With PBEsol, we obtain for TiCo4Ga (F-43m) a lowest optical phonon at the zone centre (negative if imaginary) of 36.48 cm⁻¹.
With vdW-DF-C09, we obtain for SnZnCuTi (Pmmm, orthorhombic) a lowest optical phonon at the zone centre (negative if imaginary) of 92.60 cm⁻¹.
With PET-OMat-S (machine-learned potential), we obtain for ordered RbZnP₀.₅As₀.₅ (P6̄m2, hexagonal) a lowest optical phonon at the zone centre (negative if imaginary) of 45.43 cm⁻¹, a mean lattice thermal conductivity at 300 K of 2.914 W/(m K), a lattice thermal conductivity across the c axis at 300 K of 3.746 W/(m K), a lattice thermal conductivity along the c axis at 300 K of 1.250 W/(m K) and a mean lattice thermal conductivity at 300 K with a single isotope of each element of 2.972 W/(m K).
Calculations on Ag₃Pt (Pm3̄m, cubic) (at 8 GPa) with SevenNet-l3i5 (machine-learned potential) yield a lowest optical phonon at the zone centre (negative if imaginary) of 123.3 cm⁻¹.
With HSE06, we obtain for CaMg₂BN₃ (P6₃/mmc, hexagonal) (-0.5% biaxial strain in the (0001) plane) a lowest optical phonon at the zone centre (negative if imaginary) of 48.76 cm⁻¹.
With HSE06, we obtain for AlV₃ (P4/mmm, tetragonal) (-2.4% biaxial strain in the (100) plane) a lowest optical phonon at the zone centre (negative if imaginary) of 162.0 cm⁻¹.
Calculations on SnZn₂AuSr (I4mm, tetragonal) with HSE06 yield a lowest optical phonon at the zone centre (negative if imaginary) of 45.48 cm⁻¹.
Calculations on NiSi (Pmmn, orthorhombic) (on the lattice of NiAl) with PET-MAD-S 1.6 (machine-learned potential) yield a lowest optical phonon at the zone centre (negative if imaginary) of 61.21 cm⁻¹.
With HSE06, we obtain for ordered Si₁.₅Ge₀.₅C₃ (Cm, monoclinic) (+0.75% biaxial strain in the (100) plane) a lowest optical phonon at the zone centre (negative if imaginary) of 173.6 cm⁻¹.
With PBEsol, we obtain for RhScLiSb (F4̄3m, cubic) a lowest optical phonon at the zone centre (negative if imaginary) of 161.7 cm⁻¹, a mean lattice thermal conductivity at 300 K of 11.01 W/(m K), a mean lattice thermal conductivity at 300 K with a single isotope of each element of 11.09 W/(m K) and a birefringence (extraordinary less ordinary index) of 0.000.
With PET-OMat-S (machine-learned potential), we obtain for W₅Ta (Cmmm, orthorhombic) a lowest optical phonon at the zone centre (negative if imaginary) of 141.8 cm⁻¹.
Calculations on Mo₃Ti₃Ge₂Si (P6̄2m, hexagonal) (+2% uniaxial strain along [0001], other dimensions held) with HSE06 yield a lowest optical phonon at the zone centre (negative if imaginary) of 104.5 cm⁻¹.
With PBEsol, we obtain for ordered In₀.₇₅Ga₀.₂₅Te₀.₂₅S₀.₇₅ (Pm, monoclinic) (+1.5% biaxial strain in the (001) plane) a lowest optical phonon at the zone centre (negative if imaginary) of 39.32 cm⁻¹.
With PBEsol, we obtain for RbCsCd2As2 (P-3m1) a lowest optical phonon at the zone centre (negative if imaginary) of 36.76 cm⁻¹.
With HSE06, we obtain for SnZn₂Ti₂ (Cmmm, orthorhombic) a lowest optical phonon at the zone centre (negative if imaginary) of 86.79 cm⁻¹.
With r2SCAN, we obtain for Fe₄LaCa₃C₄ (I4mm, tetragonal) a lowest optical phonon at the zone centre (negative if imaginary) of 87.56 cm⁻¹.